| Formula | Space group | Theory | Remark | Result |
|---|---|---|---|---|
| BaCo4Pt2 | P-3, #147 | DFT (r2SCAN) | the magnetic order is undecided | maximum on-site magnetic moment 2.01 μB; μ_0M 0.72 T; abs(P(E_F)) 60 %; magnetic energy difference ΔE = E_other − E_FM (lowest-energy other order) 0.0 meV per magnetic atom |
| CrBF6 | P-1, #2 | r2SCAN+U | - | maximum on-site magnetic moment 2.39 μB; μ_0M 0.00 T; magnetic energy difference ΔE = E_other − E_FM (lowest-energy other order) -9 meV per magnetic atom |
| Ca3Hf2Ge | Fd-3m, #227 | DFT (r2SCAN) | - | maximum on-site magnetic moment 0.65 μB; μ_0M 0.00 T; abs(P(E_F)) 0.00 %; magnetic energy difference ΔE = E_other − E_FM (lowest-energy other order) -349 meV per magnetic atom |
| Ti2Mn3Al | Cmcm, #63 | DFT (r2SCAN) | the magnetic order is undecided | maximum on-site magnetic moment 2.99 μB; μ_0M 0.15 T; abs(P(E_F)) 1 % |
| Fe2Pd6B | Fm-3m, #225 | DFT (r2SCAN) | - | maximum on-site magnetic moment 3.59 μB; μ_0M 0.00 T; abs(P(E_F)) 0.00 %; magnetic energy difference ΔE = E_other − E_FM (lowest-energy other order) -94 meV per magnetic atom |
| KLiV4O8 | C2/m, #12 | r2SCAN+U | - | maximum on-site magnetic moment 1.44 μB; μ_0M 0.46 T; magnetic energy difference ΔE = E_other − E_FM (lowest-energy other order) 12.1 meV per magnetic atom |
| CuHg3AlO5 | Pc, #7 | r2SCAN+rVV10 | - | maximum on-site magnetic moment 0.59 μB; μ_0M 0.00 T; magnetic energy difference ΔE = E_other − E_FM (lowest-energy other order) -27 meV per magnetic atom |
| BaYCuFeO5 | I4/mmm | r2SCAN+U | - | maximum on-site magnetic moment 3.69 μB; μ_0M 0.00 T; magnetic energy difference ΔE = E_other − E_FM (lowest-energy other order) -176 meV per magnetic atom |
| Ca2La4Ni3N6 | I4mm, #107 | DFT (r2SCAN) | - | maximum on-site magnetic moment 0.74 μB; magnetic energy difference ΔE = E_other − E_FM (lowest-energy other order) -19 meV per magnetic atom |
| Ga2IrO5 | C2/m, #12 | DFT (r2SCAN) | the magnetic order is undecided | maximum on-site magnetic moment 0.18 μB; μ_0M 0.01 T; abs(P(E_F)) 1 %; magnetic energy difference ΔE = E_other − E_FM (lowest-energy other order) 0.0 meV per magnetic atom |
| Cu5CoSc6O13 | P3m1 | r2SCAN+U | the magnetic order is undecided | maximum on-site magnetic moment 1.69 μB; μ_0M 0.00 T |
| Cu3Be2O5 | P-4m2, #115 | r2SCAN+U | - | maximum on-site magnetic moment 0.65 μB; μ_0M 0.00 T; magnetic energy difference ΔE = E_other − E_FM (lowest-energy other order) -22 meV per magnetic atom |
| PbMnZrO5 | R-3 | r2SCAN+U+rVV10 | the magnetic order is undecided | maximum on-site magnetic moment 2.64 μB; μ_0M 0.36 T; magnetic energy difference ΔE = E_other − E_FM (lowest-energy other order) 0.0 meV per magnetic atom |
| Mn2Zn3Sb4 | P3m1, #156 | r2SCAN+rVV10 | - | maximum on-site magnetic moment 4.22 μB; abs(P(E_F)) 4 % |
| CuMn2InO4 | P-3m1, #164 | r2SCAN+U | - | maximum on-site magnetic moment 3.98 μB; μ_0M 0.00 T; magnetic energy difference ΔE = E_other − E_FM (lowest-energy other order) -102 meV per magnetic atom |
| Ba5NiO2 | I4/mmm, #139 | DFT (r2SCAN) | the magnetic order is undecided | maximum on-site magnetic moment 0.06 μB; μ_0M 0.05 T; abs(P(E_F)) 12 % |